DFT results

Mo1 Se4 W1, 2D form, under an in-plane biaxial strain of +0.5% by GLLB-SC => harmonic average of the effective mass of holes over crystal directions 0.519 m₀